DFT results

PBEsol (partly with r2SCAN force constants) + T-matrix and Boltzmann transport gives a beryllium atom occupying a zinc lattice site in rhombohedral indium gallium zinc oxide (R3m) (ordered model, neutral, 1e20 defects/cm³) (remark: the same calculation in r2SCAN missed its lab check; the real, disordered material conducts heat much less well) a mode-averaged phonon-defect scattering rate at 0.5 THz with only the interatomic force constants (IFCs) perturbed of 0.015 ns⁻¹, a mode-averaged phonon-defect scattering rate at 1 THz with only the interatomic force constants (IFCs) perturbed of 0.17 ns⁻¹, a mode-averaged phonon-defect scattering rate at 1.5 THz with only the interatomic force constants (IFCs) perturbed of 0.85 ns⁻¹, a mode-averaged phonon-defect scattering rate at 2 THz with only the interatomic force constants (IFCs) perturbed of 1.9 ns⁻¹, a mode-averaged phonon-defect scattering rate at 3 THz with only the interatomic force constants (IFCs) perturbed of 29 ns⁻¹ and a mode-averaged phonon-defect scattering rate at 4 THz with only the interatomic force constants (IFCs) perturbed of 43 ns⁻¹.
rev-vdW-DF2//r2SCAN+rVV10 predicts that pyridine adsorbed on α-cristobalite SiO2(101) with 4.9 Si-CH3 per nm² (coverage 0.61 per nm², intact) (remark: not checked against measurements) has an electronic adsorption energy ΔE<sub>ads</sub>, exothermic negative of -0.32 eV.
rev-vdW-DF2 gives the band of the scissor of NH2 bonded to Si (7 modes per cell) at the reacting site before the step N-H* + MoCl5 → N-MoCl4* + HCl on β-Si<sub>3</sub>N<sub>4</sub>(0001) (NH<sub>2</sub>: 6.0 nm⁻², NH: 6.0 nm⁻²) (1.5 nm² cell) (remark: not checked against measurements) an I<sub>IR</sub> per cell (E ⊥ surface) of 200 km/mol.
r2SCAN molecular dynamics predicts that the recoil ejection of OH from the surface of hydroxylated monoclinic HfO2(-111), with 2.3 terminal OH and 2.3 bridging OH per nm² (kick along the outward normal to the group OH as a whole, which has 1 O-Hf bond to the surface and whose O lies 0.57 Å below the highest atom, 1.31 nm² cell at 0 K, one trajectory after a recoil of 6.542 eV) has a height gain of the OH after 6.45 fs of 0.54 Å, a height gain of the OH after 13.8 fs of 1.06 Å, a height gain of the OH after 22.34 fs of 1.58 Å, a height gain of the OH after 31.34 fs of 2.06 Å, a height gain of the OH after 41.84 fs of 2.54 Å and a height gain of the OH after 53.84 fs of 3.04 Å.
DFT (r2SCAN) predicts that Al on Zn's site next to N on O's site in wurtzite ZnO (P63mc) (charge 0, Cs symmetry, local vibrational mode: the 5th highest of 9) (remark: its lab check passed, but had no case like this; may lie within the host's longitudinal optical band) has a harmonic frequency of 612 cm-1 and a harmonic vibrational frequency with the defect's ¹⁴N replaced by ¹⁵N of 597 cm-1.
harmonic transition-state theory on rev-vdW-DF2 predicts that the reaction MoOBr2* → MoOBr* + Br* on Si-terminated hexagonal MoSi2(10-11) (remark: this method missed its lab check on barriers; the surface itself rearranges) has a log₁₀(k_−1/s⁻¹), reverse step, per site with θ = 1 for each reacting adsorbate, T = 300 °C of 6.0.
DFT (r2SCAN) gives wurtzite AlN with 4.17% Nd on the cation sublattice (stress-free, one quasi-random Al46Nd2N48 cell, single domain) (remark: the same calculation in r2SCAN+rVV10 missed its lab check) a piezoelectric strain coefficient d<sub>33</sub> of 5.4 pm/V, a piezoelectric strain coefficient d<sub>31</sub> of -2.2 pm/V, a piezoelectric strain coefficient d<sub>15</sub> of -3.3 pm/V and a d<sub>33,f</sub> with in-plane substrate clamping, along c of 4.09 pm/V.
r2SCAN ΔSCF on r2SCAN+rVV10 geometries gives a C atom (bonded to 3 H and C; one of 4 alike) of intact adsorbed Hf(NEtMe)4 on bare α-Al2O3(0001) (coverage 0.73 per nm²) (remark: its lab check passed, but had no case like this) a binding energy E<sub>b</sub> of the carbon 1s level with respect to the vacuum level of the surface without adsorbates (calibrated to one measured line) of 289.58 eV.
transition-state theory on RPBE//r2SCAN+rVV10 predicts that the reaction PH3(g) + Cl* → PH2* + HCl(g) (exchange with a surface group; the two bonds swap partners) at a surface Si atom on Cl/Si(110) (1.25 nm² cell) (remark: not checked against measurements; includes the strain of a crowded layer) has a common logarithm of the barrier-crossing frequency per free site, in s⁻¹, from the gas at 1 Torr and 400 °C of -29.6, a common logarithm of the barrier-crossing frequency per free site, in s⁻¹, from the gas at 1 Torr and 600 °C of -22.4, a common logarithm of the barrier-crossing frequency per free site, in s⁻¹, from the gas at 1 Torr and 800 °C of -17.9 and a common logarithm of the barrier-crossing frequency per free site, in s⁻¹, from the gas at 1 Torr and 1000 °C of -14.7.
DFT-PBEsol predicts that (Na, Ga)-codoped w-ZnO with Na on 16.7% and Ga on 16.7% of cation sites (stress-free, one quasi-random Zn32Na8Ga8O48 cell) (remark: not checked against measurements) has an a of 3.281 Å and a cell parameter c of 5.250 Å.
PBE0-D3(BJ) on r2SCAN+rVV10 geometries gives one HCl molecule in hydrogenated amorphous silicon carbide (SiC:H) with 42% H (modelled as Si40C44H60) (at one cell's bottleneck, in a ring of 10 Si and 10 C atoms, centred 1.63 Å from the nearest atom of the undisturbed glass, closest contact H to H 1.46 Å) (remark: not checked against measurements; the glass is a bond-switching model; for the intact gas, which may also react with the glass) an E<sub>TS</sub> − E<sub>gas</sub> for permeation (TS: highest point of the easiest path through the glass, gas: free-gas reference state) of 1.99 eV and a diffusion energy barrier ΔE<sub>diff</sub> (top of the easiest pathway through the glass, with the lowest-energy site as zero) of 2.52 eV.
HSE06 on r2SCAN geometries predicts that 1/2[1-10](111) slip in cubic silicon carbide (F-43m) (in the shuffle set, with 10×10²⁰ free electrons per cm³) (remark: not checked against measurements) has an unstable stacking energy, atoms relaxed laterally as well as along the fault normal of 3794 mJ/m².